First-principles data

- amorphous SiO2 with 4.1 OH per nm², etch step (*O)SiF3 + HCl(g) + H2O(g) → *OH + H2O(g) + SiClF3(g) (HCl breaking the last Si-O back bond, with H2O as the proton's relay; once the site has reacted with 2 HF), at a site where one Si atom starts bonded to F at 1.56, F at 1.57, F at 1.57, O at 1.60 Å, 1.45 nm² cell: r2SCAN+rVV10 (remark: this method missed its lab check on barriers; one patch of a glass that a learned potential made; one site of one small amorphous model; the surface is metastable, as it has a lower form) energy barrier from the adsorbed state 0.98 eV, TS energy relative to separated reactants -0.12 eV, backward barrier from the adsorbed product state 0.30 eV, highest overall barrier between any state and a later state, with the desorption step counted 1.45 eV